At the r²SCAN+rVV10 level, AsTe3 in R-3m shows a field gradient Vzz (As) of -0.88 ×10²¹ V/m², a field gradient's asymmetry (As) of 0.01, a quadrupole coupling size (As) of 6.62 MHz and a highest NQR line (As) of 3.31 MHz. At the r²SCAN level, Sr2ScNbO6 in P21/c shows a hole mass (at 7° from a) of 3.4 m_e, a hole mass (at 7° from the normal to the ab plane) of 3.7 m_e and a hole mass (along b) of 4.0 m_e. At the r²SCAN level, ScPdGe in Pnma shows a unscreened plasma energy of free electrons of 3.18 eV, a least unscreened plasma energy over polarisations of 2.60 eV, a lowest plasmon of 15.60 eV, a sunlight absorbed by an opaque piece of 49 %, a daylight through a 10 nm film of 28 % and a width of hyperbolic range of 0.00 eV. According to r²SCAN, K3ReO4 in I-42m has a quadrupole coupling size (O) of 4.27 MHz and a highest NQR line (O) of 1.28 MHz. According to r²SCAN, Y2Mo3O12 in Pba2 has a bulk over shear modulus of 1.49, a longitudinal sound speed of 4.81 km/s, a transverse sound speed of 2.86 km/s, a mean sound speed of 3.17 km/s, a Debye temperature of 370 K and a minimum lattice thermal conductivity of 0.90 W/(m K). At the r²SCAN level, Ca3Pt3Al in Cmcm shows a volume of 22 Å³ per atom. At the r²SCAN level, Sr6Au5Sn in Immm shows a permittivity at 633 nm (ε1) of -7.1 and a permittivity at 633 nm (ε2) of 6.1. According to r²SCAN+rVV10, ZnC2S2O6F6 in R-3 has a gap slope with pressure of 80.5 meV/GPa, a calculated gap slope with log volume of -1.63 eV, a calculated least direct gap slope with log volume of -0.05 eV and a hydrostatic bulk modulus of 20.3 GPa. At the r²SCAN level, NbV2Si6 in C222 shows a mean interband ε2 from 800 to 2500 nm of 16. At the r²SCAN level, CaNi4Si2 in P42/mnm shows a mean Bader charge (Ca) of 1.33 e, a mean Bader charge (Ni) of -0.35 e and a mean Bader charge (Si) of 0.04 e. According to r²SCAN+U shifted to the HSE06 gap, KFe(SeO4)2 in C2/m has an onset of direct absorption at 1 per μm of 4.11 eV, a calculated onset above band gap of 0.26 eV, an onset of direct absorption at 10 per μm of 4.32 eV, a direct absorption at 589 nm of 0.00 per μm and an efficiency of an ideal solar cell 0.5 μm thick by direct absorption of 0.0 %. At the r²SCAN level, Ti3Rh in Cmcm shows a resistivity times mean free path along worst axis of 21.9 ×10⁻¹⁶ Ω m². At the r²SCAN level, SrMgRhCu in R3m shows a unscreened plasma energy of free electrons of 4.45 eV, a least unscreened plasma energy over polarisations of 3.30 eV, a lowest plasmon of 6.29 eV, a plasmonic quality −ε1/ε2 at 633 nm of 0.18, a sunlight absorbed by an opaque piece of 43 % and a daylight through a 10 nm film of 35 %. According to r²SCAN, VCo6Ga in P4/mmm has a width of hyperbolic range of 0.00 eV and a mean interband ε2 from 800 to 2500 nm of 54. According to r²SCAN+rVV10, HgZn2In2Cl6 in P-1 has an energy of formation of -1.1 eV per atom. At the r²SCAN+rVV10 level, Zr2SbSe6 in C2/m shows a mean interband ε2 from 800 to 2500 nm of 6.7. At the r²SCAN level, TaAl4 in I4/m shows an interband ε2 (3 eV) of 21 and an interband ε2 (5 eV) of 13. According to r²SCAN, Sc5MgZr2 in P-1 has a volume of 24 Å³ per atom. At the r²SCAN level, Rh2SnSi in Pmmn shows a unscreened plasma energy of free electrons of 5.49 eV, a least unscreened plasma energy over polarisations of 4.20 eV, a lowest plasmon of 18.84 eV, a plasmonic quality −ε1/ε2 at 633 nm of 0.08, a sunlight absorbed by an opaque piece of 45 % and a daylight through a 10 nm film of 33 %. At the r²SCAN+rVV10 level, KPdAs in C2/m shows a volume of 25 Å³ per atom. At the r²SCAN level, Y2MnIr4Ga3 in P-4m2 shows a largest spin moment within a sphere of 3.64 μB. At the r²SCAN+U level, CaNi2O4 in P2/c shows a gap slope with pressure of 2.1 meV/GPa, a calculated gap slope with log volume of -0.29 eV, a calculated least direct gap slope with log volume of -0.42 eV, a log moment slope with log volume of 0.66 and a hydrostatic bulk modulus of 138 GPa. At the r²SCAN level, Ag2Au9In in P4/mmm shows an electrons per atom (filled shells, In 5p) of 2.4 and a band centre from the Fermi level (filled shells, In 5p) of -4.43 eV. According to r²SCAN, Ti3PdZn2 in P4mm has a bulk modulus of 137 GPa. According to r²SCAN, Li3Mg2US6 in C2/m has an electron mass (along b) of 3.9 m_e and an electron mass (along a) of 4.4 m_e. At the r²SCAN+rVV10 shifted to the HSE06 gap level, Tl2HgNpBr8 in P2/m shows a refractive index at 589 nm (at 37° from a) of 2.02, a refractive index at 589 nm (along b) of 2.05 and a refractive index at 589 nm (at 41° from c) of 2.18. According to r²SCAN+rVV10 shifted to the HSE06 gap, RbK3Np2Se6 in C2/m has a calculated onset above band gap of 0.13 eV, an onset of direct absorption at 10 per μm of 2.95 eV, a direct absorption at 589 nm of 3.4 per μm and an efficiency of an ideal solar cell 0.5 μm thick by direct absorption of 23.6 %. At the r²SCAN+rVV10 level, YbCd(OH)2Cl2 in P3m1 shows a nearest neighbours (O–H) of 0.97 Å, a nearest neighbours (Cd–O) of 2.29 Å, a nearest neighbours (Yb–O) of 2.29 Å and a nearest neighbours (H–Cl) of 2.56 Å. At the r²SCAN+rVV10 shifted to the HSE06 gap level, K5CuP2 in R-3m shows a calculated onset above band gap of 0.63 eV, an onset of direct absorption at 10 per μm of 2.65 eV, a direct absorption at 589 nm of 0.24 per μm and an efficiency of an ideal solar cell 0.5 μm thick by direct absorption of 12.4 %. At the r²SCAN level, Mg2AgZn in Pmmm shows an elastic constant (C11) of 79.5 GPa, an elastic constant (C12) of 54.2 GPa, an elastic constant (C13) of 59.0 GPa, an elastic constant (C22) of 76.7 GPa, an elastic constant (C23) of 60.1 GPa and an elastic constant (C33) of 74.6 GPa. At the HSE level, (H3O)2LiTiF6 in C2/m shows a sizes of the largest moments within atomic spheres (Ti) of 0.70 μB. According to r²SCAN, La2AgO4 in I4/mmm has a daylight through a 10 nm film of 93 %, a width of hyperbolic range of 1.41 eV and a mean interband ε2 from 800 to 2500 nm of 0.03.